Calculated properties

G0W0@ωB97X-D3(BJ)//ωB97X-D3(BJ) gives gaseous Si(OH)2(OMe) (name: dihydroxo(methoxo)silicon) (remark: not checked against measurements) an electron binding energy of occupied level 7, numbered downward from the highest with degenerate levels taken together of 13.1 eV, an electron binding energy of occupied level 8, numbered downward from the highest with degenerate levels taken together of 13.6 eV, an electron binding energy of occupied level 9, numbered downward from the highest with degenerate levels taken together of 13.9 eV, an electron binding energy of occupied level 10, numbered downward from the highest with degenerate levels taken together of 14.0 eV, an electron binding energy of occupied level 11, numbered downward from the highest with degenerate levels taken together of 14.6 eV and an electron binding energy of occupied level 12, numbered downward from the highest with degenerate levels taken together of 15.8 eV.
G0W0@ωB97X-D3(BJ)//ωB97X-D3(BJ) predicts that gaseous ZrOI2 (name: diiodooxozirconium) (remark: not checked against measurements) has an electron binding energy of occupied level 7, numbered downward from the highest with degenerate levels taken together of 20.9 eV, an electron binding energy of occupied level 8, numbered downward from the highest with degenerate levels taken together of 26.7 eV and an electron binding energy of occupied level 9, numbered downward from the highest with degenerate levels taken together of 38.6 eV.
G0W0@ωB97X-D3(BJ)//ωB97X-D3(BJ) gives gaseous IF7 (name: iodine heptafluoride) an electron binding energy of occupied level 7, numbered downward from the highest with degenerate levels taken together of 18.8 eV.
G0W0@ωB97X-D3(BJ)//ωB97X-D3(BJ) predicts that gaseous AlH(iBu) (name: hydrido(isobutyl)aluminium) (remark: not checked against measurements) has an electron binding energy of occupied level 7, numbered downward from the highest with degenerate levels taken together of 13.1 eV, an electron binding energy of occupied level 8, numbered downward from the highest with degenerate levels taken together of 13.5 eV, an electron binding energy of occupied level 9, numbered downward from the highest with degenerate levels taken together of 13.8 eV, an electron binding energy of occupied level 10, numbered downward from the highest with degenerate levels taken together of 15.0 eV, an electron binding energy of occupied level 11, numbered downward from the highest with degenerate levels taken together of 15.9 eV and an electron binding energy of occupied level 12, numbered downward from the highest with degenerate levels taken together of 18.6 eV.
G0W0@ωB97X-D3(BJ)//ωB97X-D3(BJ) gives gaseous Ti(NH2)4 (name: tetraamidotitanium) (remark: not checked against measurements) an electron binding energy of occupied level 7, numbered downward from the highest with degenerate levels taken together of 25.4 eV.
G0W0@ωB97X-D3(BJ)//ωB97X-D3(BJ) predicts that gaseous HfF2 (name: hafnium difluoride) (remark: not checked against measurements; the spin-orbit correction may lower a closed shell slightly too much) has an electron binding energy of occupied level 7, numbered downward from the highest with degenerate levels taken together of 36.2 eV.
G0W0@ωB97X-D3(BJ)//ωB97X-D3(BJ) predicts that gaseous Ti(OH) (name: hydroxotitanium) (remark: not checked against measurements; a ground state's spin is unsure) has an electron binding energy of occupied level 7, numbered downward from the highest with degenerate levels taken together of 29.2 eV.
G0W0@ωB97X-D3(BJ)//ωB97X-D3(BJ) predicts that gaseous CCl2Br (name: bromodichloromethyl radical) (remark: not checked against measurements) has an electron binding energy of occupied level 7, numbered downward from the highest with degenerate levels taken together of 12.9 eV, an electron binding energy of occupied level 8, numbered downward from the highest with degenerate levels taken together of 14.2 eV, an electron binding energy of occupied level 9, numbered downward from the highest with degenerate levels taken together of 15.2 eV, an electron binding energy of occupied level 10, numbered downward from the highest with degenerate levels taken together of 15.9 eV, an electron binding energy of occupied level 11, numbered downward from the highest with degenerate levels taken together of 16.3 eV and an electron binding energy of occupied level 12, numbered downward from the highest with degenerate levels taken together of 19.4 eV.
G0W0@ωB97X-D3(BJ)//ωB97X-D3(BJ) gives gaseous SiMe3(hfac) (name: (hexafluoroacetylacetonato)trimethylsilane) an electron binding energy of occupied level 7, numbered downward from the highest with degenerate levels taken together of 14.2 eV, an electron binding energy of occupied level 8, numbered downward from the highest with degenerate levels taken together of 14.3 eV, an electron binding energy of occupied level 9, numbered downward from the highest with degenerate levels taken together of 14.6 eV, an electron binding energy of occupied level 10, numbered downward from the highest with degenerate levels taken together of 14.9 eV, an electron binding energy of occupied level 11, numbered downward from the highest with degenerate levels taken together of 15.1 eV and an electron binding energy of occupied level 12, numbered downward from the highest with degenerate levels taken together of 15.4 eV.
G0W0@ωB97X-D3(BJ)//ωB97X-D3(BJ) predicts that gaseous GePhCl3 (name: trichloro(phenyl)germane) has an electron binding energy of occupied level 7, numbered downward from the highest with degenerate levels taken together of 12.9 eV, an electron binding energy of occupied level 8, numbered downward from the highest with degenerate levels taken together of 13.3 eV, an electron binding energy of occupied level 9, numbered downward from the highest with degenerate levels taken together of 14.0 eV, an electron binding energy of occupied level 10, numbered downward from the highest with degenerate levels taken together of 14.5 eV, an electron binding energy of occupied level 11, numbered downward from the highest with degenerate levels taken together of 15.1 eV and an electron binding energy of occupied level 12, numbered downward from the highest with degenerate levels taken together of 15.7 eV.
G0W0@ωB97X-D3(BJ)//ωB97X-D3(BJ) gives gaseous MoSF (name: fluorosulfidomolybdenum) (remark: not checked against measurements) an electron binding energy of occupied level 7, numbered downward from the highest with degenerate levels taken together of 11.3 eV, an electron binding energy of occupied level 8, numbered downward from the highest with degenerate levels taken together of 11.6 eV, an electron binding energy of occupied level 9, numbered downward from the highest with degenerate levels taken together of 14.7 eV, an electron binding energy of occupied level 10, numbered downward from the highest with degenerate levels taken together of 14.9 eV, an electron binding energy of occupied level 11, numbered downward from the highest with degenerate levels taken together of 15.5 eV and an electron binding energy of occupied level 12, numbered downward from the highest with degenerate levels taken together of 20.7 eV.